SevenNet-l3i5 (machine-learned potential) predicts that Ag3NO4 (space group No. 218) (remark: without LO-TO splitting) has a maximum zone-center phonon frequency (no LO-TO splitting) of 766 cm^-1.
DFT-PBEsol gives ZrTi2PdSi4 (space group No. 6) (uniaxial strain ε = +1.5% along [010]) a length of lattice vector a of 4.943 angstrom, a unit-cell parameter b of 3.725 angstrom, a unit-cell edge length c of 6.727 angstrom, a theoretical density of 5.440 g/cm^3, an average distance from each atom to its closest neighbor of 2.484 angstrom and a shortest Ti–X distance (X in the first shell) of 2.515 angstrom.
DFT-PBE gives AlNi (space group R-3m) a theoretical density of 5.644 g/cm^3, an average distance from each atom to its closest neighbor of 2.509 angstrom, a length of lattice vector a of 2.730 angstrom, a unit-cell edge length c of 11.71 angstrom and an average distance from the Ni site to its 12 nearest neighbors of 2.620 angstrom. In the lab, AlNi (Pm-3m) shows a density of 5.86 g/cm³.
DFT-PBEsol gives Co3Au (space group No. 221) (uniaxial strain ε = +4.5% along [111]) a length of lattice vector a of 3.682 angstrom, a theoretical density of 12.46 g/cm^3, an average distance from each atom to its closest neighbor of 2.557 angstrom, a shortest Co–X distance (X in the first shell) of 2.557 angstrom, a maximum distance from Co to its first-shell neighbors of 2.650 angstrom and a ⟨ε⊥⟩ of -0.857 %.
PBEsol+D3(BJ) gives InGa3Se3S (space group No. 156) (pressure: 4.5 GPa) an orientationally averaged effective hole mass (harmonic average) of 0.213 m0.
DFT (r2SCAN) predicts that ScInO3 (space group No. 155) has a formation energy of -2.84 eV per atom.
SevenNet-0 (machine-learned potential) gives Ti5NbN6 (space group No. 164) (uniaxial strain ε = +0.75% along [1-100]) an atomic volume of 9.9 Å³/atom.
mBJ gives Y5ScTa2O14 (space group C2/m) an orientationally averaged effective hole mass (harmonic average) of 2.683 m0.
PET-MAD-S 1.6 (machine-learned potential) predicts that Y3Si2F (space group No. 115) has a frequency of the lowest Γ-point optical mode (negative values denote imaginary frequencies) of 86.70 cm^-1.
EAM (force field) gives FeCoPd2 (space group No. 65) a bulk modulus of 187 GPa.
DFT-PBEsol predicts that La2AuCuSe4 (space group No. 28) (biaxially strained by -2.4% in the (001) plane) has a strain energy Es of 7.678 meV per atom and a mean biaxial stress (tension positive) of -2.183 GPa.
DFT-PBE predicts that NbVCSn (space group No. 156) (pressure: 12 GPa) has a length of lattice vector a of 3.114 angstrom, a unit-cell edge length c of 15.26 angstrom, a theoretical density of 7.117 g/cm^3, an average distance from each atom to its closest neighbor of 2.203 angstrom and an average Nb-site bond length (first coordination sphere) of 2.611 angstrom.